Compound  Symmetry  Theory  Hull distance [meV atom⁻¹]  E_coh [eV per atom]  D_calc [g/cc]  Formation enthalpy with spin-orbit coupling [eV per atom]
orthorhombic Sn₃ZrF₁₀  #63  r2SCAN meta-GGA  68  4.66  5.07  -2.918
ZnSb2Te  R3m  r²SCAN+rVV10  89  2.62  5.82  -0.173